First-principles data

Compound	Space group	Case	Method	Remark	Result
Rh3Ge2	P-3m1	tin on the germanium site, 1 of 12 replaced	HISS	doubtful	density of states within about 0.4 eV of the Fermi level 0.222 states/eV per atom
HfZrTi4N6	Cm	-	DFT-r2SCAN	-	density of states within about 0.4 eV of the Fermi level 0.392 states/eV per atom; energy of mixing from HfTi2N3 and ZrTi2N3 in the C2/m structure 0.748 meV/atom
Hf2STe3	C2/m	neutral missing sulfur atom, 36-atom simulation cell	r2SCAN+D3(BJ)	-	density of states within about 0.4 eV of the Fermi level 0.301 states/eV per atom
TcPtO4	P21/c	-	DFT-r2SCAN	-	density of states within about 0.4 eV of the Fermi level 0.465 states/eV per atom